Computed values

YCoSi₂ in Cmcm, averaged over orientations, single crystal with fully diffuse surfaces by r2SCAN + a Boltzmann size-effect model (remark: not checked against measurements; its bulk resistivity comes from a calculation that missed its lab check) -> 295 K resistivity of a 5 nm-thick film 55.7 μΩ-cm, 295 K resistivity of a 10 nm-thick film 45.9 μΩ-cm, 295 K resistivity of a 20 nm-thick film 41.0 μΩ-cm, 295 K resistivity of a 50 nm-thick film 38.3 μΩ-cm
bixbyite In₂O₃ in Ia3̄, Ti_In–N_O center, charge +3, spin 1/2, on the In site with 6 O at a mean 2.19 Å, about C1 symmetry, nucleus: In with 5 O at 2.10 to 2.16 Å, 3.53 Å from the atom with the most spin by DD-PBE0 on HSE06 geometries -> CQ(¹¹⁵In) 240 MHz, atomic spin population (Voronoi partitioning) 0.004 electrons
stibnite Sb2S3 in Pnma, Er on Sb's site, on the 4c site with 5 S neighbours at a mean 2.70 Å by r2SCAN+rVV10 -> Q_Bader(Er), q = +2 1.96 e, Q_Bader(Er), q = 0 1.97 e, Q_Bader(Er), q = -2 1.94 e
amorphous phase of In-Ga-Zn-O with 1:3:2 cation stoichiometry, Zn atom (bonded to 4 O; 3.00 Å from the defect) at interstitial H (charge -1; as a hydroxyl; nearest metals Ga at 2.3 Å, Zn at 2.5 Å, Zn at 3.0 Å, In at 3.2 Å and Zn at 3.4 Å) by DFT-r2SCAN (remark: not checked against measurements; a learned potential made the glass; metals trap two of the electrons, and in HSE06 such forms are almost never as stable as charge +1; without the cell's charged background, about 0.2 eV higher per unit of positive charge; with the core hole its sign may differ) -> initial-state Zn 1s core-level binding energy shift relative to the Zn average in the defect-free film 0.35 eV, initial-state chemical shift of the Zn 1s XPS binding energy from the same atom's defect-free value 0.12 eV